When ruthenium on the nickel site in NiAl in #221 (CsCl-type structure, 108-site supercell) is calculated with DFT-r2SCAN, the local magnetic moment on Ru is 0.00 Bohr magnetons.